Calculated properties

| Compound | Space group | Theory | Maximum ρλ over the transport axes [×10⁻¹⁶ Ω m²] |
|---|---|---|---|
| ScZrSb2 | No. 166 | r²SCAN+rVV10 | 19.5 |